Simulation summary

At the r²SCAN + T-matrix and Boltzmann transport level, Ni_i in monoclinic ZrO2 (#14) (N_defect = 1e20 cm^-3, charge state +2, free-carrier scattering omitted) (remark: this method missed its lab check on dopants that give free carriers; the defect's scattering is probably a little low; the host's anharmonic force constants fit less well than usual) shows a ⟨τ_ph-def⁻¹⟩ at 1.5 THz of 3.3 ns⁻¹, a ⟨τ_ph-def⁻¹⟩ at 2 THz of 7.3 ns⁻¹, a ⟨τ_ph-def⁻¹⟩ at 3 THz of 36 ns⁻¹, a ⟨τ_ph-def⁻¹⟩ at 4 THz of 100 ns⁻¹, a ⟨τ_ph-def⁻¹⟩ at 6 THz of 140 ns⁻¹ and a ⟨τ_ph-def⁻¹⟩ at 8 THz of 140 ns⁻¹. According to HSE06 (partly with r²SCAN force constants) + T-matrix and Boltzmann transport, Bi on In's site in bixbyite In2O3 (Ia-3) (C2-symmetric In site, charge +2, no free-carrier scattering, 1e20 defects/cm³) (remark: the same calculation in r2SCAN missed its lab check on dopants that give free carriers; the defect's scattering is probably a little low) has a ⟨τ_ph-def⁻¹⟩ at 0.5 THz of 0.019 ns⁻¹, a ⟨τ_ph-def⁻¹⟩ at 1 THz of 0.30 ns⁻¹, a ⟨τ_ph-def⁻¹⟩ at 1.5 THz of 1.6 ns⁻¹, a ⟨τ_ph-def⁻¹⟩ at 2 THz of 6.4 ns⁻¹, a ⟨τ_ph-def⁻¹⟩ at 3 THz of 44 ns⁻¹ and a ⟨τ_ph-def⁻¹⟩ at 4 THz of 51 ns⁻¹. According to PBEsol ΔSCF on r²SCAN+rVV10 geometries, a surface Ir atom (bonded to O and 9 Ir, and to Sn of the adsorbate; 1.2 Å below the adsorbate-free surface's top heavy atom; one of 3 alike) beside reacted SnCl4 (split into ClSn (on Ir) and 3 × Cl (on Ir)) on Ir(111), with a quarter layer of O in fcc hollows (2×2) (coverage 0.98 per nm²) (remark: its lab check passed, but had no case like this; other products may be lower) has a binding energy of the Ir 4f7/2 photoemission line (zero at the Fermi level, calibrated using one measured line) of 60.62 eV and a XPS chemical shift of Ir 4f7/2 from the substrate component of -0.18 eV. At the DFT-HSE06 level, S on O's site next to interstitial Cu in monoclinic HfO2 (P21/c) (charge 0, spin 1/2, on the O site with 3 Hf at a mean 2.08 Å, about C1 symmetry, nucleus: Hf with 7 O at 2.08 to 2.25 Å and 1 Cu at 2.84 Å, 2.84 Å from the atom with the most spin) (remark: hardly checked against measurements for such a metal; this charge is never the stable one; the orbital term is left out, and may be large; the isotropic part lacks core polarization) shows an A_iso(¹⁷⁷Hf) of -7.11 MHz and a ¹⁷⁷Hf anisotropic hyperfine parameter b (A∥ = a + 2b) of 2.76 MHz.